La2Ni3Ge in P-6m2, under biaxial strain of -1% in the (0001) plane
functional: DFT-LDA
electronic density of states near the Fermi level (within about 0.2 eV): 0.665 states/eV per atom
strain energy: 2.254 meV per atom
⟨σ_∥⟩ (tension positive): -1.979 GPa

Cu2SiTe3 in Imm2
functional: r²SCAN
electronic density of states near the Fermi level (within about 0.2 eV): 0.121 states/eV per atom